DFT results

Na$_{3}$GaI$_{4}$ (I4/mmm, No. 139), Zn-on-Ga substitution (Zn$_{Ga}$), site fraction 1/4 | PBEsol (remark: doubtful) | total magnetic moment per cell 0.111 Bohr magnetons | highest spin moment of any atom 0.049 Bohr magnetons
YGaAl$_{2}$N$_{4}$ (Pm, No. 6), neutral vacancy on the N sublattice (V$_{N}$) (next to 1 Al, 2 Ga and 1 Y), supercell size: 32 atoms | r²SCAN | total magnetic moment per cell 1 Bohr magnetons | highest spin moment of any atom 0.067 Bohr magnetons
monazite-type BiPO$_{4}$ (P2$_{1}$/c, No. 14), Mo-on-P substitution (Mo$_{P}$), site fraction 1/4 | PBEsol | total magnetic moment per cell 1 Bohr magnetons
H$_{6}$NC$_{2}$OCl (P2$_{1}$/m, No. 11), Si-on-N substitution (Si$_{N}$), site fraction 1/4 | PBEsol+D3 | total magnetic moment per cell 1 Bohr magnetons | highest spin moment of any atom 0.188 Bohr magnetons
Zr2TiGeO8 (Cmm2), P substituting for O (site 1 of 4), 1 in 16 | PBEsol | total magnetic moment per cell 0.999 Bohr magnetons | highest spin moment of any atom 0.355 Bohr magnetons
NaCa$_{3}$RuO$_{6}$ (R$\bar{3}$c, No. 167), Mn-on-Ru substitution (Mn$_{Ru}$), site fraction 1/4 | vdW-DF2 (remark: not the ground state) | total magnetic moment per cell 11 Bohr magnetons | highest spin moment of any atom 2.549 Bohr magnetons
HfZrS$_{2}$Te$_{2}$, Sb-on-Te substitution (Sb$_{Te}$) in a sheet, x_Sb = 12.5% | HSE06 (remark: doubtful) | total magnetic moment per cell 0.000 Bohr magnetons | highest spin moment of any atom 0.000 Bohr magnetons
thortveitite-type Lu$_{2}$Si$_{2}$O$_{7}$, Hf-on-Lu substitution (Hf$_{Lu}$), site fraction 1/6 | r²SCAN+D3(BJ) | total magnetic moment per cell 1 Bohr magnetons
Mg$_{2}$CdZn$_{2}$Te$_{5}$ (I$\bar{4}$m2, No. 119), Bi-on-Mg substitution (Bi$_{Mg}$), site fraction 1/6 | BEEF-vdW | total magnetic moment per cell 1.003 Bohr magnetons | highest spin moment of any atom 0.284 Bohr magnetons
Al$_{2}$S$_{3}$ (I4$_{1}$md, No. 109), neutral Al-on-S antisite defect (Al$_{S}$) (2-fold site), supercell size: 40 atoms | TASK | total magnetic moment per cell 0.997 Bohr magnetons | highest spin moment of any atom 0.211 Bohr magnetons
In$_{4}$P$_{3}$Sb (P1, No. 1), Pb-on-In substitution (Pb$_{In}$) (site 1 of 8), site fraction 1/16 | r²SCAN+rVV10 (remark: doubtful: the moment doesn't fit the electron count, so bands are partly filled on this k-mesh) | total magnetic moment per cell 0.665 Bohr magnetons | highest spin moment of any atom 0.113 Bohr magnetons
Na$_{2}$Ti$_{6}$O$_{13}$ (C2/m, No. 12), neutral vacancy on the O sublattice (V$_{O}$) (site 1 of 7), supercell size: 42 atoms | PBEsol | total magnetic moment per cell 2 Bohr magnetons | highest spin moment of any atom 0.300 Bohr magnetons
Ga$_{5}$AlP$_{3}$As$_{3}$ (P3m1, No. 156), neutral vacancy on the As sublattice (V$_{As}$) (site 2 of 3), supercell size: 36 atoms | DSH (remark: doubtful) | total magnetic moment per cell 1 Bohr magnetons | highest spin moment of any atom 0.123 Bohr magnetons
Hf$_{3}$ZrS$_{7}$Se (Pm, No. 6), neutral vacancy on the S sublattice (V$_{S}$) (site 1 of 7), supercell size: 24 atoms | r²SCAN+D3(BJ) (remark: doubtful) | total magnetic moment per cell 0.461 Bohr magnetons | highest spin moment of any atom 0.036 Bohr magnetons
FeSi-type CoSi, vanadium-on-Co substitution, site fraction 1/16 | WC (remark: doubtful: the moment doesn't fit the electron count, so bands are partly filled on this k-mesh) | total magnetic moment per cell 2.662 Bohr magnetons | highest spin moment of any atom 1.126 Bohr magnetons
RuPd$_{7}$ (Fm$\bar{3}$m, No. 225), Mn-on-Ru substitution (Mn$_{Ru}$), site fraction 1/4 | PBEsol (remark: doubtful) | total magnetic moment per cell 1.478 Bohr magnetons
La$_{2}$Zr$_{2}$O$_{7}$ pyrochlore, Lu-on-Zr substitution (Lu$_{Zr}$), site fraction 1/8 | PBEsol (remark: doubtful: the moment doesn't fit the electron count, so bands are partly filled on this k-mesh) | total magnetic moment per cell 0.824 Bohr magnetons | highest spin moment of any atom 0.078 Bohr magnetons
B3 ZnO, Ag-on-Zn substitution (Ag$_{Zn}$), site fraction 1/16 | PBEsol (remark: doubtful: the moment doesn't fit the electron count, so bands are partly filled on this k-mesh) | total magnetic moment per cell 0.892 Bohr magnetons | highest spin moment of any atom 0.215 Bohr magnetons
chalcopyrite AgGaSe2 (I-42d), Pd substituting for Ag, 1 in 10 | LDA (remark: doubtful: the moment doesn't fit the electron count, so bands are partly filled on this k-mesh) | total magnetic moment per cell 0.856 Bohr magnetons | highest spin moment of any atom 0.401 Bohr magnetons
MnPt14Pd (P4/mmm), neutral Pt vacancy (site 4 of 5), 32-atom cell | HSE06 (remark: doubtful) | total magnetic moment per cell 21.47 Bohr magnetons
Ca$_{2}$Mn$_{2}$O$_{2}$SSe (P1, No. 1), neutral vacancy on the O sublattice (V$_{O}$) (site 2 of 2), supercell size: 32 atoms | r²SCAN | total magnetic moment per cell 0.000 Bohr magnetons | highest spin moment of any atom 4.056 Bohr magnetons
CoAg$_{2}$Al$_{2}$ (I4mm, No. 107), Cd-on-Al substitution (Cd$_{Al}$) (12-fold site), site fraction 1/10 | r²SCAN (remark: doubtful) | total magnetic moment per cell 5.075 Bohr magnetons
Ag$_{3}$AsS$_{4}$ (I$\bar{4}$2m, No. 121), Bi-on-S substitution (Bi$_{S}$), site fraction 1/32 | PBEsol+D3(BJ) (remark: doubtful: the moment doesn't fit the electron count, so bands are partly filled on this k-mesh) | total magnetic moment per cell 0.769 Bohr magnetons | highest spin moment of any atom 0.257 Bohr magnetons
Rb$_{3}$CrH$_{6}$ (Fm$\bar{3}$m, No. 225), Sr-on-Rb substitution (Sr$_{Rb}$) (12-fold site), site fraction 1/12 | HSE06 (remark: doubtful) | total magnetic moment per cell 11 Bohr magnetons
wurtz-kesterite Li$_{2}$CoSnS$_{4}$, Bi-on-Co substitution (Bi$_{Co}$), site fraction 1/4 | r²SCAN | total magnetic moment per cell 8 Bohr magnetons | highest spin moment of any atom 2.384 Bohr magnetons
Cu2Ga2S3Te (C2), Pb substituting for Ga, 1 in 8 | r²SCAN (remark: doubtful: the moment doesn't fit the electron count, so bands are partly filled on this k-mesh) | total magnetic moment per cell 0.873 Bohr magnetons | highest spin moment of any atom 0.096 Bohr magnetons
Ag$_{2}$GeS$_{3}$ (Cm, No. 8), Re-on-Ge substitution (Re$_{Ge}$), site fraction 1/6 | r²SCAN | total magnetic moment per cell 1 Bohr magnetons | highest spin moment of any atom 0.503 Bohr magnetons
Ca2Nb2O7 (Fd-3m), Y substituting for Ca, 1 in 8 | DSH (remark: doubtful) | total magnetic moment per cell 0.500 Bohr magnetons | highest spin moment of any atom 0.127 Bohr magnetons
Rb2LiAlH6 (P-3m1), neutral F interstitial, 60-atom cell | r²SCAN | total magnetic moment per cell 1 Bohr magnetons | highest spin moment of any atom 0.040 Bohr magnetons
Mg$_{5}$Cd$_{3}$S$_{8}$ (P$\bar{4}$, No. 81), Au-on-Cd substitution (Au$_{Cd}$) (site 1 of 2), site fraction 1/6 | PBEsol (remark: doubtful: the cell isn't fully relaxed) | total magnetic moment per cell 0.341 Bohr magnetons | highest spin moment of any atom 0.094 Bohr magnetons
CdI2-type SiS$_{2}$ (P$\bar{3}$m1, No. 164), Ir-on-Si substitution (Ir$_{Si}$), site fraction 1/9 | r²SCAN | total magnetic moment per cell 0.972 Bohr magnetons | highest spin moment of any atom 0.344 Bohr magnetons
ZrGe$_{2}$Si$_{3}$N$_{8}$ (Imm2, No. 44), C-on-N substitution (C$_{N}$) (next to 1 Ge and 3 Si), site fraction 1/16 | SCAN+rVV10 | total magnetic moment per cell 1 Bohr magnetons | highest spin moment of any atom 0.288 Bohr magnetons